Within r²SCANh, CdO (Fm-3m) is found to have a calculated least direct gap of 2.22 eV, a density of 8.25 g/cm³ and an energy above competing phases of -345 meV/atom. In experiments on it, the smallest direct gap is 2.3 eV (rocksalt, optical band gap) and the density is 8.15 g/cm³ (rock-salt).